crystal; symmetry; case; method; result; experimental value
Au2GeMoO6; C2221; -; r²SCAN+rVV10; "volumetric mass density 8.00 g/cm³; formation energy with respect to competing phases 127 meV per atom; atomisation energy per atom 4.79 eV atom⁻¹; electronic density of states at the Fermi level N(E_F) 0.05 per eV per atom"; -
beryllium oxide; P6₂22; -; DD-r²SCANH; calculated band gap 10.44 eV; BeO (P63mc): band gap 10.59 eV (ground-state structure, not zinc-blende)
RbBeSb; Pnma; -; r2SCAN; "volumetric mass density 3.77 g/cm³; formation energy with respect to competing phases 27 meV per atom; atomisation energy per atom 2.72 eV atom⁻¹"; -
ScNbOSe₃; P-1; -; r²SCAN+rVV10; E_f -1.77 eV atom⁻¹; -
distorted rutile molybdenum dioxide(10-2) slab; -; -; r2SCAN; electron work function 4.83 eV; MoO2 (P21/c): work function 5.9 eV (photoemission spectroscopy)
BaCaGe; Pnma; -; r2SCAN; "volumetric mass density 4.16 g/cm³; formation energy with respect to competing phases -36 meV per atom; atomisation energy per atom 3.39 eV atom⁻¹"; -
NiScSbO₅; P3c1; -; r²SCAN+U; cell volume per atom 11.0 Å3/atom; -
PbZr₂O₂; I4/mmm; -; r2SCAN; calculated band gap 0.00 eV; -
GaSnO3(NO); Pc; -; r²SCAN+rVV10; magnetization M 0.00 μ_B/atom; -
AuIn₂Bi; P-3m1; -; r²SCAN+rVV10; cell volume per atom 26.1 Å3/atom; -
zirconium titanate; Pca2₁; -; r2SCAN; "volumetric mass density 5.15 g/cm³; formation energy with respect to competing phases 10 meV per atom; atomisation energy per atom 7.15 eV atom⁻¹"; ZrTiO4 (orthorhombic, Pbcn): density 5.15 g/cm³ (theoretical density from unit cell)
ScNiBe₂; R-3m; -; r2SCAN; magnetization M 0.00 μ_B/atom; -
InSiTe₃; R-3; -; r²SCAN+rVV10; E_f -0.30 eV atom⁻¹; -
MnAs₂; Pnnm; double counting: fixed, bands: pbesol, kelvin: 600; PBEsol+DMFT at 600 K with a fixed double counting; spectral weight on magnetic ions normalised to the total at the poorer edge of the DMFT energy gap, assigned 0 if there is no gap or a broad band sets it 0.00 %; -
Hf3O; R-3c; (0001) surface; r2SCAN; surface energy σ 2.02 J m⁻²; -
Ba₂As; I4₁/amd; -; r2SCAN; "volumetric mass density 3.79 g/cm³; atomisation energy per atom 3.38 eV atom⁻¹; electronic density of states at the Fermi level N(E_F) 0.302 per eV per atom"; -